First-principles data

We ran GGA-PBEsol on MnAgO2 (C2/m, monoclinic) (biaxial ε∥ = +2%, (100) plane) (remark: not the ground state) and found that its lowest ω_opt(Γ) (< 0 if imaginary) is 82.37 cm^-1.

When CdHe2HfF6 (Fm-3m, cubic) is calculated with EV93 (remark: doubtful), the direction-averaged hole mass mh (harmonic mean) is 1.015 m_0.

We ran r2SCAN meta-GGA on Mg3BN3 (P6_3/m, hexagonal) (external pressure of 6 GPa) (remark: without LO-TO splitting) and found that its ω_max(Γ) is 1036 cm^-1.

When GaLaOSe2 (Pca2_1, orthorhombic) is calculated with SevenNet-l3i5 (machine-learned potential), the atomic volume is 22 Å³/atom.

When TeAsCl (P63mc) is calculated with PET-MAD-S 1.6+D3(BJ) (machine-learned potential), the bulk modulus B0 is 29 GPa.

When Ti3SeS (Cmcm, orthorhombic) is calculated with r2SCAN meta-GGA, the ΔHf is -1.2 eV/atom.

When VNb2CN2 (I4/mmm) is calculated with PET-MAD-S 1.6 (machine-learned potential), the atomic volume is 10 Å³/atom.

When ordered LiTa0.5Nb2.5O8 (P1, triclinic) is calculated with r2SCAN meta-GGA, the average distance from Nb to its 6 nearest neighbors is 2.010 Å.

When ordered Rb0.5K1.5Se (P-4m2, tetragonal) is calculated with optPBE-vdW, the direction-averaged hole mass mh (harmonic mean) is 2.777 m_0.

When ZrAg2P2 (P-3m1, trigonal) is calculated with DFT-LDA, the calculated band gap is 0.0 eV.

We ran r2SCAN meta-GGA on CaNiN (P42/mmc) and found that its D(E) averaged from about 0.2 eV below to about 0.2 eV above EF is 0.448 states/eV per atom, its direction-averaged Drude plasma frequency is 4.053 eV, its in-plane Drude plasma frequency is 4.931 eV, its mean ρ0 × λ over crystal directions is 14.00 10⁻¹⁶ Ω m² and its (ρλ)_ab is 9.464 10⁻¹⁶ Ω m².

When famatinite (Cu3SbS4) (+2.4% biaxial (100) strain at constant perpendicular cell length) is calculated with r2SCAN meta-GGA, the mean NN distance is 2.344 Å, the minimum first-shell distance around Sb is 2.472 Å and the d_max from Sb to its first coordination shell is 2.472 Å.

We ran PET-MAD-S 1.6 (machine-learned potential) on ordered In0.5Ga0.25Al0.25P (P3m1, trigonal) (external pressure of 6 GPa) and found that its atomic volume is 21 Å³/atom.

When VMgCl6 (R-3, rhombohedral) (in the MgCrCl6 lattice) is calculated with r2SCAN+SOC, the total magnetic moment per atom is 0.1 Bohr magnetons per atom.

When HfRu2Ge2 (I4/mmm, tetragonal) (in the Co2HfGe2 lattice) is calculated with mBEEF, the D(E) averaged from about 0.2 eV below to about 0.2 eV above EF is 0.657 states/eV per atom.

When Na6S2Se (I4/mmm, tetragonal) is calculated with DFT-LDA, the atomic volume is 23 Å³/atom.